First-principles data

LAK on r2SCAN geometries run on amorphous In-Ga-Zn oxide (In:Ga:Zn = 1:3:6), O atom (bonded to 1 Ga and 3 Zn; 2.94 Å from the defect) at an O vacancy with one H 2.9 Å away (charge -1; as H on metal; the missing O was bonded to 1 Ga and 2 Zn; the metals nearest to the vacant site are Ga at 1.5 Å, Zn at 1.7 Å, Zn at 1.8 Å, Zn at 2.7 Å and Ga at 3.3 Å) (remark: such values missed their lab check; a learned potential made the glass; metals trap two of the electrons, and in HSE06 such forms are almost never as stable as charge +1) finished: ¹⁷O QCC (C_Q) = -2.30 MHz
B2GP-PLYP-D3(BJ)//ωB97X-D3(BJ) run on the gas-phase ion-pair formation e⁻ + CoCp(CO)(OH2) → CoCp(OH2)⁻ (rearranged) + CO⁺ + e⁻ (remark: not checked against measurements; a ground state's spin is unsure; spin-contaminated) finished: thermochemical reaction threshold ΔE(0 K) = 14.15 eV
r2SCAN+rVV10 run on non-crystalline SiO2 bearing 4.1 surface OH groups per nm², reaction O-H* + O-Sn(OMe)3* → (O)2Sn(OMe)2* + MeOH (later ligand exchange; following O-H* + Sn(OMe)4 → O-Sn(OMe)3* + MeOH; the grafted Sn is bonded to one O and one OH of the surface), in-plane supercell area of 1.45 nm² (remark: one patch of a glass that a learned potential made) finished: E_HOMO − E_vac of the slab after the reaction step with any gaseous product removed = -7.22 eV, vacuum-aligned lowest empty level of the slab after reaction and purge of any gaseous product = -2.76 eV, Δμz per cell (z outward, surface after the step minus surface before, any gaseous product removed) = 0.03 e Å
r2SCAN with half a core hole run on a-InGaO (In:Ga = 1:2), O atom (neighbours Ga at 1.87 Å (which has 4 O), In at 2.06 Å (7 O), In at 2.18 Å (6 O); 3.84 Å from the defect) at an O vacancy (charge 0; the missing O was bonded to 1 In and 2 Ga; nearest metals Ga at 1.5 Å, In at 1.5 Å, Ga at 2.5 Å, Ga at 3.3 Å and In at 3.4 Å), 1 eV broadening, energies calibrated against the measured ZnO peak (remark: not checked against measurements; a learned potential made the glass) finished: maximum cross-section σ_max of the 1st of 3 O K-edge absorption peaks = 1.06 Mb, cross section at the 2nd of 3 maxima in the O K-edge NEXAFS = 0.95 Mb, σ_peak (O K-edge XAS, peak 3 of 3) = 0.93 Mb
harmonic transition-state theory on rev-vdW-DF2 run on dissociation of adsorbed SiH4 into adsorbed SiH3 and H on I-precovered Mo(321) (6.3 I atoms per nm²), in-plane cell area 1.11 nm² (remark: this method missed its lab check on clean surfaces' barriers) finished: log₁₀(k_−1/s⁻¹), reverse step, per site with θ = 1 for each reacting adsorbate, T = 300 °C = 3.3, log10 of the reactive sticking probability at 300 °C, assuming no blocking by the layer = 0.0
LAK on r2SCAN geometries run on CdTe (F-43m) at a substitutional Sb doping level of 4.5×10²⁰ cm⁻³ (Te-site dopant fraction x = 3.12%), neutral dopants in a periodic supercell, lattice constants fixed at the undoped r2SCAN+rVV10 values, without SOC (remark: not checked against measurements) finished: M_rms·V_cell for dopant scattering of holes (q = 0.48 Å⁻¹, states 0.18 eV from Ev) = 150 eV Å³
r²SCAN run on polar Pca2₁ HfO2 containing Lu on 6.25% of cation sites together with compensating O-site vacancies on 1.56% of O sites, uniform switching with polar-spacer interchange, (111) film, ε_biax = 0%, one quasirandom Hf30Lu2O63 cell (remark: not checked against measurements) finished: ferroelectric switching barrier = 66.8 meV per formula unit, E_reversed − E_initial (dopants fixed in place) = 13.0 meV per formula unit, Ps = ΔP/2 along the c axis = 48.0 μC/cm2
DD-r2SCAN run on diamond cubic elemental silicon, defect pair of Zn at a substitutional site and a C interstitial, spin magnetic moments of 0 and 1 μB in charge states 0 and -1, respectively, metastable in charge state 0 (remark: the same atoms are lower as another defect; such values missed their lab check) finished: emission bandwidth at 0 K for electron capture by a center of charge 0 = 0.10 eV, full width at half maximum of the emission band at 0 K for hole capture at charge -1 = 0.10 eV
optB88-vdW//rev-vdW-DF2 run on reaction Rh(cod)(Cp)* → Rh(cyclo[CH2CH2CHCHCH2CHCHCH])(Cp)* + H* on Rh(111) precovered with 7.6 O per nm², 1.57 nm² cell, cod: 1,5-cyclooctadiene (remark: the same calculation in rev-vdW-DF2 missed its lab check on clean surfaces' barriers; the layer rearranges into a higher form than its reference, and a lower one may exist; the layer has a lower arrangement that the search missed; the search may have missed a lower arrangement of the layer) finished: Ea from the adsorbed reactant = 0.89 eV
optB88-vdW//rev-vdW-DF2 run on decomposition of Ni(CH2CHCH2)2* to Ni(CH2CHCH2)* + CH2CHCH2* on the (111) face of NiSi terminated by both nickel and silicon and carrying 7.8 Ni adatoms per square nanometer, in-plane cell area 1.16 nm² (remark: the same calculation in rev-vdW-DF2 missed its lab check on clean surfaces' barriers; the barrier may be far too high, as the path may not begin at the reactant's lowest pose; it binds differently on the clean surface) finished: TS energy shift, covered minus clean surface, gas-referenced = -0.81 eV
LAK on r2SCAN geometries run on In-Ga-Zn oxide (amorphous, 1:4:1 metal atomic ratio), O atom (bonded to 2 Ga and 1 Zn; 2.93 Å from the defect) at interstitial H (charge -1; as H on metal; nearest metals In at 1.7 Å, Ga at 2.6 Å, In at 2.7 Å, Ga at 2.8 Å and Zn at 2.8 Å) (remark: such values missed their lab check; a learned potential made the glass; usually not the lowest form at this charge) finished: ¹⁷O QCC (C_Q) = 5.66 MHz
TASK run on missing O atom with N added, near the boundary of amorphous HfO2 on amorphous SiO2, depth in a-HfO2 = 1.2 Å, relative to interface 1 (remark: one site in one model; a metastable level in HSE06; includes a wider rearrangement of the stack; an unsure charge correction; the same calculation in HSE06 missed its lab check) finished: (+3/+2) charge transition level above the a-HfO2 VBM = 0.89 eV
r2SCAN+rVV10 with HSE06 band edges run on Ge4SeS3 (space group P-1), Zr on Ge's site, an ordered alloy, on the 2i site with 2 S + 1 Se neighbours at a mean 2.48 Å finished: ZPL (e⁻ capture at q = +2) = 0.98 eV, lattice reorganization energy λ (e⁻ capture, initial q = +2) = 0.22 eV, mean phonon energy of the q → q − 1 electron-capture transition with q = +2 = 20 meV, lower bound on the electron–phonon coupling strength (Huang–Rhys S) for electron capture at defect charge +2 = 10.8, classical NMP barrier (e⁻ capture, initial charge state +2) = 0.67 eV, emission bandwidth at 300 K for electron capture by a center of charge +2 = 0.26 eV
HSE06-D3(BJ)//r2SCAN+rVV10 with a ωB97M-V cluster correction run on Si0.5Ge0.5(100)-(2×1), with one H on each dimer atom, etch step (*Si)Ge(OH)3 + H2O(g) + H2O(g) → *SiH + Ge(OH)4(g) + H2O(g) (H2O breaking the last Ge-Si back bond, with a second H2O as the proton's relay; once the site has reacted with 2 H2O), at the Ge that starts bonded to O at 1.78, O at 1.79, O at 1.80 and Si at 2.40 Å, whose 2.40 Å bond breaks, 1.22 nm² cell (remark: not checked against measurements; one random arrangement of the alloy) finished: ΔE_ads of the co-adsorbed reactant pair (negative if favorable) = -0.89 eV
rev-vdW-DF2 run on Ru(dmbd)(CO)3 adsorbed on Ru(0001) precovered with 7.5 CO per nm², 1.59 nm² cell, dmbd: 2,3-dimethylbutadiene finished: shortest bond between an Ru atom of the adsorbate and an Ru atom of the surface = 2.68 angstrom, shortest C–Ru bond length between adsorbate and surface = 1.99 angstrom, shortest O–Ru bond length between adsorbate and surface = 2.20 angstrom, maximum Ru-C bond length within the adsorbate = 2.29 angstrom, maximum C-C bond length within the adsorbate = 1.50 angstrom, maximum C-O bond length within the adsorbate = 1.25 angstrom
GGA-PBEsol run on Mn_5 cluster adsorbed on Ti(0001), minimum-energy piled-up or vertical arrangement (remark: includes a change of the slab's own moment; the program warned about an electronic state; the slab's magnetism may be an artefact; its magnetic state differs between methods) finished: minimum Mn-Mn interatomic distance in the cluster = 2.24 angstrom, d_min to surface Ti = 2.24 angstrom, sum of the Hirshfeld spin moments of the cluster atoms = 6.8 Bohr magnetons, E_adh (vs. isolated cluster at its as-adsorbed geometry, positive if bound) = 11.12 eV
r2SCAN on r2SCAN+rVV10 geometries run on Ir(111) with a quarter monolayer of O adsorbed at fcc hollows in a (2×2) pattern, Cl atom (bonded to Nb, and to Ir of the surface; one of 2 alike) of intact adsorbed NbCl5, adsorbed at a surface density of 0.98 × 10¹⁴ per cm² (remark: partly dissociated, with a bond stretched by over 18%; at best metastable, as a reacted form is lower; a bond of the surface opens) finished: atoms-in-molecules (AIM) charge on Cl in the ground state = -0.45 e, Bader charge of Cl with the core hole (hole charge included) = 0.03 e, Bader electrons gained by the adsorbate upon core-hole creation (overestimates the charge transfer) = 0.59, spread of the Cl 2p3/2 initial-state shifts across like atoms (highest minus lowest) = 0.08 eV
r2SCAN+rVV10 run on Ta2O5 with an amorphous structure, reaction Ta-O + H2S → Ta-SH + H-O of one molecule with one Ta-O bond, at the top of the reaction barrier for one typical 1.9 Å bond, first shell of attacked Ta: 6 O, of departing O: 2 Ta, starting angle at O 141° (remark: a learned potential made the glass; other bonds change too; the attacked bond doesn't fully break) finished: imaginary wavenumber ν̃‡ with the spectator glass atoms fixed = 563 1/cm, Ta(attacked)–O(leaving) distance = 1.99 angstrom, d(Ta–S) between the attacked atom and the S from the molecule = 2.53 angstrom, distance between the S of the molecule and the transferred H = 1.50 angstrom, distance between the leaving O and the transferred H = 1.33 angstrom
RPBE run on cubic cobalt disilicide (CoSi2) (space group Fm-3m), fluorite, sheared on the (110) plane in the [1-10] direction, all other stresses relaxed to zero (remark: the same calculation in r2SCAN missed its lab check; in r2SCAN an instability sets in before the peak) finished: τ_ideal (true shear stress, first peak) = 24.1 GPa
PBEsol ΔSCF on r2SCAN+rVV10 geometries run on adsorbate-free wurtzite-type ZnO(10-10), surface Zn atom (bonded to 3 O, and to N of the adsorbate; 0.1 Å below the adsorbate-free surface's top heavy atom; one of 2 alike) beside the adsorbed product of the step Sn(NMe2)4 → Sn(NMe2)3* + NMe2*, adsorbed at a surface density of 0.75 × 10¹⁴ per cm² (remark: its lab check passed, but had no case like this; the product may have lower forms) finished: ΔBE(Zn 2p3/2) vs. the substrate peak = 0.51 eV
r2SCAN+rVV10 run on shorted MIM structure with nickel-terminated NiAl(001) plates and a (001)-oriented P4mm PbZr0.5Ti0.5O3 insulator, 17 cation planes thick, ending in PbO, ordered alloy, CsCl-type NiAl strained to fit the film, abrupt single-domain model, planes counted from the interface that the polarization points away from (remark: not checked against measurements) finished: cation ⟨q_Bader⟩ in cation layer 7 = 1.40 e, cation ⟨q_Bader⟩ in cation layer 8 = 2.46 e, cation ⟨q_Bader⟩ in cation layer 9 = 1.40 e, cation ⟨q_Bader⟩ in cation layer 10 = 2.46 e, cation ⟨q_Bader⟩ in cation layer 11 = 1.40 e, cation ⟨q_Bader⟩ in cation layer 12 = 2.46 e
ωB97M-V//r2SCAN+rVV10 run on H-covered GaN(000-1) surface, reaction GaH(g) → GaH* (adsorption of a growth species), θ(H) = 3/4, in-plane cell area 1.05 nm² (remark: not checked against measurements) finished: adsorbate binding energy Eb (negative if bound) = -1.44 eV
ωB97X-D3(BJ) run on gaseous MnCp(C2H4)(CO)2, name: dicarbonyl(cyclopentadienyl)(ethylene)manganese finished: Hirshfeld charge on Mn = 0.04 e, Hirshfeld charge on the Cp ligand = 0.07 e, net Hirshfeld charge on the ethylene ligand = -0.02 e, Hirshfeld partial charge on each coordinated CO = -0.05 e
PBE0-D3(BJ)//ωB97X-D3(BJ) run on gas-phase dissociation Pt(MeCp)HMe2 → Pt(MeCp)Me2 + H (remark: not checked against measurements) finished: 0 K bond dissociation energy = 2.77 eV